At the r2SCAN molecular dynamics level, the recoil ejection of N from the surface of β-Si$_3$N$_4$(10-10) covered with NH$_2$ (4.5 nm⁻²) and NH (4.5 nm⁻²) (N sitting 2.70 Å below the top atom, 3-fold coordinated to substrate Si, one run after a 17.59 eV kick straight out along the normal, lateral cell area 1.32 nm², 0 K) shows a rise of the N (at 47.71 fs) of 3.51 Å, a rise of the N (at 59.71 fs) of 4.04 Å and a rise of the N (at 71.71 fs) of 4.56 Å.
According to DFT (r2SCAN), the Na-S pair (Na$_{Zn}$–S$_{O}$) in wurtzite ZnO [P6$_3$mc, No. 186] (charge +1, C1 symmetry, further mode above the host's phonon bands: the highest of 3, largest on an O with 4 Zn as neighbours) has a harmonic wavenumber of 629 cm-1.
According to DFT (r2SCAN), an In atom (with a share of the trapped electrons; neighbours O at 2.10, 2.15, 2.22 and 2.37 Å; nearest metal Zn at 2.77 Å; 1.71 Å from the defect) at an O vacancy (charge 0; the missing O was bonded to 2 In, 1 Ga and 1 Zn; nearest metals In at 1.7 Å, Zn at 1.9 Å, Ga at 2.1 Å, In at 2.7 Å and Zn at 3.7 Å) in amorphous In-Ga-Zn oxide (In:Ga:Zn = 2:1:3) (remark: a learned potential made the glass) has a gain of s electrons in the atom's sphere (relative to the same atom without the defect) of 0.11.
According to rev-vdW-DF2//r2SCAN+rVV10, initially bare GaN(10-10), after replacing 2 N by 3 O at 4.1 places per nm² (lateral cell area of 0.99 nm²) has a shift of the vacuum level from the unmodified surface (against the potential deep in the slab) of 1.17 eV.
According to r2SCAN molecular dynamics, a primary knock-on gallium atom in GaSb [F-43m, No. 216] (144-atom simulation box at 0 K, individual trajectory at recoil energy 6.91 eV, 4 bonded Sb neighbours, impulse along [0.34 0.92 -1] at 49° to the direction towards one of them, Ga atom 4.2 Å forward along the recoil axis and 1.1 Å off it) has a distance of the struck atom from its site (at 5.19 fs) of 0.23 Å, a distance of the struck atom from its site (at 7.79 fs) of 0.34 Å, a distance of the struck atom from its site (at 13.14 fs) of 0.56 Å, a distance of the struck atom from its site (at 18.74 fs) of 0.78 Å, a distance of the struck atom from its site (at 27.8 fs) of 1.11 Å and a distance of the struck atom from its site (at 40.91 fs) of 1.54 Å.
According to harmonic transition-state theory on optB88-vdW//rev-vdW-DF2, the reaction CH3C(C)C(C)CH3* → CH3C(C)C(C)CH2* + H* on Al/Ru-terminated RuAl(110) (remark: the same calculation in rev-vdW-DF2 missed its lab check on barriers) has a log10 of the forward rate constant in s⁻¹ (200 °C) of 1.5, a log10 of the forward rate constant in s⁻¹ (300 °C) of 3.4, a log10 of the forward rate constant in s⁻¹ (400 °C) of 4.7 and a log10 of the backward rate constant in s⁻¹ (300 °C, per site at unit coverages) of 6.0.
According to DFT (r2SCAN), W(Sn) Σ3 (111)/[1-10] symmetric tilt grain boundary, bcc W host with Sn at the boundary (1 solute atom per 0.70 nm²) (remark: this method missed its lab check) has a segregation energy from a substitutional site in bulk W (negative if bound) (most stable site) of -1.68 eV.
At the ωB97X-D3(BJ) level, the transition state of the gas-phase ligand exchange SiHCl2CH2CH3 + Zn(C2H5)2 → SiCl2(CH2CH3)2 + ZnH(C2H5) (singlet path) shows a magnitude of the imaginary frequency of 117 cm-1, a Si-Zn distance (additional bond between the two reactants) of 2.52 Å, a Si-Zn Mayer bond order (additional bond between the two reactants) of 0.33 and a total Hirshfeld charge on the first reactant's atoms of -0.19 e.
At the harmonic transition-state theory on optB88-vdW//rev-vdW-DF2 level, the reaction CoCp(CO)2* → CoCp(CO)* + CO* on Si-terminated CoSi2(111) precovered with 2.7 N(CH3)2 per nm² (1.49 nm² cell) (remark: the same calculation in rev-vdW-DF2 missed its lab check on clean surfaces' barriers; may be too fast, as any rise to the separated fragments isn't counted) shows a log10 of the forward rate constant in s⁻¹ (200 °C) of 8.6, a log10 of the forward rate constant in s⁻¹ (300 °C) of 9.4, a log10 of the forward rate constant in s⁻¹ (400 °C) of 9.9 and a log10 of the reaction probability per collision from the gas (300 °C, if the layer doesn't block it) of 0.0.
At the r2SCAN on HSE06 geometries level, the Ga-O pair (Ga$_{Al}$–O$_{N}$) in wurtzite AlN [P6$_3$mc, No. 186] (charge 0, spin 1/2, about Cs symmetry, nucleus: N with 3 Al at 1.87 to 1.89 Å and 1 Ga at 1.96 Å, 1.96 Å from the atom with the most spin, mean of 2 alike) (remark: this charge is never the stable one) shows a quadrupole coupling eQVzz/h of ¹⁴N of 1.10 MHz and a net spin on the atom (in its Voronoi cell) of 0.056 electrons.
At the rev-vdW-DF2 level, the transition state for N penetration into the Mo(111) surface (Γ_N = 5.8 nm⁻² (3 atoms per cell), only the most weakly bound adatom displaced, between the most stable site 0–2.15 Å deep and the most stable site 2.15–4.3 Å deep) shows a largest displacement of a host atom (in the cell, from all its N atoms together) of 0.45 Å and a strain energy of the host lattice (in the cell, from all its N atoms together) of 2.27 eV.
According to RPBE, boundary diffusion of W in hcp Ru along the (11-23)[1-100] symmetric tilt boundary (remark: the same calculation in r2SCAN missed its lab check) has an activation energy including any defect formation (along [1-100]) of 2.56 eV and an activation energy including any defect formation (along [11-2-2]) of 2.79 eV.
At the optB86b-vdW on r2SCAN geometries level, vacancy-mediated W diffusion in Ni$_2$Al$_3$ [P-3m1, No. 164] (substituting for Ni, as a complex with a vacant Ni site) (remark: not checked against measurements; an upper bound; activation energies built on it missed their lab check) shows a migration barrier (within the (001) plane) of 2.31 eV, a upper bound on the migration barrier (in all three dimensions) of 2.95 eV and a top of the highest hop in which the guest moves (above the lowest guest-vacancy pair) of 2.08 eV.
According to LAK on r2SCAN geometries, an O atom (bonded to 2 In and 2 Ga; 2.47 Å from the defect) at interstitial H (charge -1; as H on metal; nearest metals In at 1.8 Å, In at 1.9 Å, Ga at 2.9 Å, Ga at 3.0 Å and Ga at 3.1 Å) in amorphous 3:2:1 indium-gallium-zinc oxide (remark: such values missed their lab check; a learned potential made the glass; usually not the lowest form at this charge; includes a lasting rearrangement of the glass) has a quadrupole coupling C_Q of ¹⁷O of -2.88 MHz.
According to RPBE//rev-vdW-DF2, CH$_3$N(CH$_2$)CH$_2$CH$_2$N(CH$_3$)CH$_3$ transfer from adsorbed Ni(CH$_3$N(CH$_2$)CH$_2$CH$_2$N(CH$_3$)CH$_3$)Cl$_2$ to the Al-terminated NiAl(100) surface to leave adsorbed NiCl$_2$ (remark: this method puts whole depositions too far uphill) has a reaction energy (each species adsorbed separately) of 0.11 eV.
At the optB88-vdW//rev-vdW-DF2 level, MoF$_6$(ads) → MoF$_5$(ads) + F(ads) on tetragonal MoSi$_2$(112) (Si termination, F precoverage 7.3 nm⁻²) (simulation cell of 1.24 nm² in the surface plane) (remark: the same calculation in rev-vdW-DF2 missed its lab check on clean surfaces' barriers; the surface itself rearranges; the layer rearranges into a higher form than its reference, and a lower one may exist; may include a further rebuilding of the surface; any barrier to entering the layer is left out; the saddle is mainly another motion than the bond's breaking) shows an energy of the transition state relative to the gas-phase reactant of -0.85 eV.
At the r2SCAN+rVV10 level, an F atom (in F5Mo; bonded to Mo, and to In of the surface; F-Mo 1.95 Å, F-surface In 2.23 Å) of reacted MoF6 (split into F5MoO (with O from the slab, on In) and F (on In)) on fluorinated bixbyite In2O3(111), with 3.4 bridging F per nm² (coverage 0.56 per nm²) (remark: other products may be lower) shows a height above the adsorbate-free surface's top heavy atom of 0.8 Å.
At the HSE06 ΔSCF on r2SCAN+rVV10 geometries level, a Zr atom (bonded to 4 N, and to 2 O of the surface) of intact adsorbed Zr(NMe2)4 on hydroxylated monoclinic ZrO2(-111), with 4.5 bridging OH per nm² (coverage 0.75 per nm²) (remark: its lab check passed, but had no case like this; its calibration, in a metal, may not carry over; a bond of the surface opens; less sure for a transition metal in a compound) shows a core-level Zr 3d5/2 binding energy (from the vacuum level of the adsorbate-free surface, calibrated to one measured line) of 185.57 eV.
At the PBEsol ΔSCF on HSE06 geometries level, an O atom (bonded to 1 Si at 1.59 Å and 1 Sb at 1.94 Å with an angle of 142°; bonded to the added Sb; 4.8 Å into the amorphous SiO2 from the interface at the Si face (0001) of 4H-SiC) at a Si dangling bond (backed by three O) with Sb in place of the Si (charge 0; 4.8 Å into the amorphous SiO2 from the interface at the Si face (0001) of 4H-SiC) in a stack of SiO$_2$/4H-SiC (polar faces) (remark: atoms' shifts narrowly missed their lab check; one small model of the interface) shows a core-level O 1s binding-energy shift (relative to the mean line inside the amorphous SiO2 without the defect) of -1.19 eV, an initial-state part of the O 1s shift (relative to the mean line inside the amorphous SiO2 without the defect) of -0.55 eV and a final-state (screening) part of the O 1s shift (relative to the mean line inside the amorphous SiO2 without the defect) of -0.64 eV.
According to hybrid DFT (HSE06), Co at the Al position (Co$_{Al}$) in α-Al$_2$O$_3$ [R-3c, No. 167] (charge -2, spin 1, about C3 symmetry, nucleus: Al with 6 O at 1.77 to 2.02 Å, 3.18 Å from the atom with the most spin, mean of 3 alike) (remark: the isotropic part lacks core polarization) has an isotropic ²⁷Al hyperfine coupling a of -0.66 MHz and an axial ²⁷Al hyperfine coupling b (A∥ = a + 2b) of 0.62 MHz.
At the HSE06 on r2SCAN geometries level, an In atom (bonded to 4 O; 3.09 Å from the defect) at interstitial H (charge -1; as a hydroxyl; nearest metals Ga at 2.5 Å, In at 2.7 Å, Ga at 2.7 Å, In at 2.9 Å and Ga at 3.1 Å) in amorphous 3:1:1 indium-gallium-zinc oxide (remark: such values missed their lab check, which had only other elements; a learned potential made the glass; it may ionize in a larger cell; metals trap two of the electrons, and in HSE06 such forms are almost never as stable as charge +1; includes a lasting rearrangement of the glass) shows a quadrupole coupling C_Q of ¹¹⁵In of 213 MHz.
According to PBEsol ΔSCF on r2SCAN+rVV10 geometries, a C atom (in C5HF6O2; bonded to 3 F and C; C-F 1.32 to 1.41 Å, C-C 1.56 Å) of reacted hexafluoroacetylacetone (enol) (split into C5HF6O2 (on Hf and O) and H (on O)) on clean monoclinic HfO$_2$(001) slab (at a coverage of 0.95/nm²) (remark: not checked against measurements; the surface is metastable, as it has a lower form; other products may be lower; less sure, as electrons probably drifted into a level that the hole pulls down) has a core-level C 1s binding-energy shift (relative to C bonded to 3 F and C in gaseous Hhfac, 1.32, 1.34, 1.35 and 1.54 Å from its heavy neighbours) of -1.44 eV.
According to r2SCAN ΔSCF on r2SCAN+rVV10 geometries, a surface Si atom (bonded to N and 2 Si, and to O of the adsorbate; 1.5 Å below the adsorbate-free surface's top heavy atom) beside reacted hexafluoroacetylacetone (enol) (inserted into a surface Si-Si bond) on Si(100)-(2×1) with every dimer capped by one NH$_2$ and one H, the NH$_2$ groups aligned on one side of the row (at a coverage of 0.85/nm²) (remark: its lab check passed, but had no case like this; other products may be lower) has a core-level Si 2p3/2 binding energy (from the vacuum level of the adsorbate-free surface, calibrated to one measured line) of 104.91 eV, a core-level Si 2p3/2 binding-energy shift (relative to the substrate's own line) of 1.66 eV, an initial-state part of the Si 2p3/2 shift (relative to the substrate's own line) of 0.98 eV and a final-state (screening) part of the Si 2p3/2 shift (relative to the substrate's own line) of 0.68 eV.
According to binary-encounter-Bethe (BEB) theory on G0W0 levels//ωB97X-D3(BJ), gaseous RhCp(CO)2 (name: dicarbonyl(cyclopentadienyl)rhodium) (remark: not checked against measurements) has a total electron-impact ionization cross section at 50 eV of 22.4 Å², a total electron-impact ionization cross section at 70 eV of 24.0 Å², a total electron-impact ionization cross section at 100 eV of 23.7 Å², a total electron-impact ionization cross section at 200 eV of 19.4 Å², a total electron-impact ionization cross section at 500 eV of 11.7 Å² and a total electron-impact ionization cross section at 1000 eV of 7.14 Å².
According to PW6B95-D3(BJ)//ωB97X-D3(BJ), gas-phase ligand exchange between SiHCl$_3$ and Ga(CH$_3$)$_3$ to form SiHCl$_2$CH$_3$ and Ga(CH$_3$)$_2$Cl (remark: not checked against measurements) has a reaction enthalpy at 298 K of -72.8 kJ/mol.
According to ωB97M-V/SMD//B3LYP-D4, Ga–O bond cleavage by HF in the gallium silicate cluster model Ga(OH)$_2$(H$_2$O)-OSi(OH)$_3$ in aqueous solution (3 extra explicit H2O, [etchant] = 1 M, incoming ligand coordinates to the metal first) (remark: this method missed its lab check; includes the metal's uptake of water; the metal may hold too few waters; forms with a further bridge, which can be much lower, were left out) has a Gibbs energy of the product complex relative to the separated reactants (25 °C) of -18.7 kJ/mol.
According to r2SCAN ΔSCF, an added O atom (bonded to 2 Ti at 1.82 to 1.95 Å and 1 Ta at 2.18 Å; 1.8 Å into the amorphous Ta2O5 from the electrode's outer plane) at interstitial O (1.8 Å into the amorphous Ta2O5 from the electrode's outer plane) in a stack of amorphous Ta$_2$O$_5$ sandwiched between TiN(001) electrodes with 5.2 additional O atoms/nm² (remark: atoms' shifts narrowly missed their lab check; one small model of the interface; includes a wider rearrangement of the stack; the shift's zero is unsure by a few tenths of an eV) has a core-level O 1s binding-energy shift (relative to the mean line 3 to 5.5 Å from the metal in the amorphous Ta2O5 without the defect) of -0.53 eV.
At the DFT-LDA level, antipolar o-ZrO$_2$ (Pbca) with 6.25% Ga cation substitution compensated by 1.56% vacancies on the O sublattice (in-plane cell vectors of the polar phase's (001) plane scaled by +3% biaxial strain, own orientation of lowest energy, one special quasi-random Zr$_{30}$Ga$_2$O$_{63}$ cell) (remark: not checked against measurements) shows a shortest edge of the pseudocubic cell of 4.850 Å, a middle edge of the pseudocubic cell of 5.157 Å and a longest edge of the pseudocubic cell of 5.353 Å.
According to r2SCAN with half a core hole, a random O atom in amorphous oxide of In and Zn in the atomic ratio 1:1 (defect-free) (remark: such values missed their lab check; a learned potential made the glass) has an onset of the O K-edge absorption (where the cross-section reaches 0.25 Mb, with 1 eV broadening, calibrated to ZnO's measured peak, mean over 56 sites) of 531.48 eV, an onset of the O K-edge absorption (where the cross-section reaches 0.25 Mb, with 1 eV broadening, calibrated to ZnO's measured peak, lowest of 56 sites) of 530.56 eV, an onset of the O K-edge absorption (where the cross-section reaches 0.25 Mb, with 1 eV broadening, calibrated to ZnO's measured peak, highest of 56 sites) of 532.22 eV, a scatter (1σ) of the onset of the O K-edge absorption (over 56 sites) of 0.40 eV, an onset of the O K-edge absorption (where the cross-section reaches 0.25 Mb, with 1 eV broadening, calibrated to ZnO's measured peak, mean over the 3 sites where it's bonded to 2 In and 1 Zn) of 530.80 eV and an onset of the O K-edge absorption (where the cross-section reaches 0.25 Mb, with 1 eV broadening, calibrated to ZnO's measured peak, mean over the 20 sites where it's bonded to 2 In and 2 Zn) of 531.63 eV.
At the optB88-vdW on rev-vdW-DF2 geometries level, an ordered monolayer of the phosphonic acid C12H11O3P (R-PO(OH)2 → RPO3H* + H*, R = biphenyl-4-yl, H* on a surface anion) on pristine (110) surface of rutile TiO$_2$ (2.61 molecules/nm², 1 per cell) (remark: this kind of calculation missed its lab check; sensitive to the slab's thickness; such changes were mostly too negative) shows a change in work function on coating (the step in the vacuum level, with no band bending) of -1.22 eV.
At the PBEsol + Landauer transport level, Ru substituting for Sc at the Σ11 (113)[1-10] symmetric tilt grain boundary in L12 Al3Sc (1.81 solute atoms per nm²) (remark: the same calculation in r2SCAN missed its lab check on pure metals' clean boundaries; may not be converged) shows a specific resistance added to the clean boundary's of 0.26 fΩ m², a specific resistance of 1.98 fΩ m², a mean electron reflection probability of 53.2 % and a Landauer conductance per area of 0.2692 ×10¹⁵ S/m².
At the rev-vdW-DF2 on r2SCAN+rVV10 geometries level, 1H-WSe$_2$ monolayer (free-standing) with two nearest-possible Se vacancies on opposite faces, plus one F atom (remark: barely checked against measurements) shows a binding energy (at its deepest site, against the free atom, positive if bound) of 4.10 eV, an energy relative to ½ F2 (at its deepest site) of -2.92 eV and an energy relative to an adatom on the pristine sheet (at its deepest site) of -2.16 eV.